Computed values

Mn4Co8Al2SnSi (C2/m, monoclinic) was studied in SOGGA (remark: doubtful: it includes the strain energy of another functional's geometry), where its enthalpy of mixing ΔH_mix from the R-3m end members Mn2Co4AlSn and Mn2Co4AlSi equals 3.671 meV atom⁻¹.